Ti5Pd (P4/mmm) by DFT (r2SCAN) => N(E) within ~0.2 eV of E_F 1.150 states/eV per atom, Hill shear modulus 47.70 GPa, Hill-averaged Young's modulus 127.2 GPa, elastic stiffness coefficient c11 211.9 GPa, elastic stiffness coefficient c12 56.79 GPa, elastic stiffness coefficient c13 113.7 GPa
Sr5Al (No. 155) by MACE-MPA-0 (machine-learned potential) => formation energy per atom 0.13 eV atom⁻¹